DFT results

Task: estimate the ωB97M-V//ωB97X-D3(BJ) result for gaseous Cr(CO)3(PMe3) (name: tricarbonyl(trimethylphosphine)chromium) (remark: not checked against measurements; a ground state's spin is unsure).
Answer: adiabatic ionization energy 5.42 eV

Task: estimate the ωB97M-V//ωB97X-D3(BJ) result for gaseous NbF3(NEtMe) (name: (ethylmethylamido)trifluoroniobium) (remark: not checked against measurements).
Answer: adiabatic ionization energy 6.89 eV